First-principles data

Task: estimate the r2SCAN+SOC result for Bi$_{2}$Rh$_{3}$S$_{2}$ [I2$_{1}$3].
Answer: density of states within about 0.4 eV of the Fermi level 0.545 states/eV per atom

Task: estimate the HSE06 result for a neutral missing nickel atom (site 5 of 6) in Ni$_{6}$Pt$_{5}$ [P1] (calculated in a cell of 33 atoms).
Answer: density of states within about 0.4 eV of the Fermi level 0.325 states/eV per atom, spin polarisation near the Fermi level -31.00 %, net spin moment of the cell 23.32 μB and largest spin moment on one atom 1.327 μB

Task: estimate the r2SCAN result for Sc4IrPd3 [P4/mmm].
Answer: density of states within about 0.4 eV of the Fermi level 0.603 states/eV per atom

Task: estimate the r2SCAN+D3(BJ) result for ordered In$_{0.8}$Al$_{0.2}$As$_{0.6}$Sb$_{0.4}$ [R3m].
Answer: density of states within about 0.4 eV of the Fermi level 0.042 states/eV per atom

Task: estimate the PBEsol result for a neutral zirconium interstitial in YZnZr [Cmcm] (calculated in a cell of 36 atoms).
Answer: density of states within about 0.4 eV of the Fermi level 0.886 states/eV per atom

Task: estimate the r2SCAN+SOC result for NbS$_{2}$Se$_{2}$Sn [P$\bar{1}$].
Answer: density of states within about 0.4 eV of the Fermi level 0.365 states/eV per atom

Q: What does HSE06 give for a chromium-for-niobium substitution (6-fold site) in Nb$_{3}$Si$_{2}$ [P4/mbm] (on 1 of 18 sublattice sites)?
A: The density of states within about 0.4 eV of the Fermi level is 0.404 states/eV per atom, the spin polarisation near the Fermi level is 5.04 %, the net spin moment of the cell is 4.211 μB and the largest spin moment on one atom is 3.369 μB.

Q: What does r2SCAN give for a lead-for-aluminum substitution in AlHf$_{3}$N [Cmcm] (on 1 of 6 sublattice sites)?
A: The density of states within about 0.4 eV of the Fermi level is 0.449 states/eV per atom.